Simulation summary

According to r²SCAN+rVV10, Rb₄BiSnI₃ (R3m, rhombohedral) has an energy above competing phases of 33 meV/atom and a cohesive energy of 2.75 eV/atom.

According to GGA-PBE, Sr₃Fe₂O₅Cl₂ (I4/mmm, tetragonal) has a formation energy of -2.19 eV per atom.